Crystal & Space group & Case & Method & Remark & Surface energy [J m-2] \\
\hline
(100)-oriented tetragonal Na2CdSnS4 surface & I-4 & t_film = 9.7 Å & PET-OMat-S (machine-learned potential) & - & 0.33 \\
(100)-oriented tetragonal K2CdSnS4 surface & I-4 & t_film = 10.9 Å & DFT-LDA & doubtful: it includes the strain energy of another functional's geometry & 0.36 \\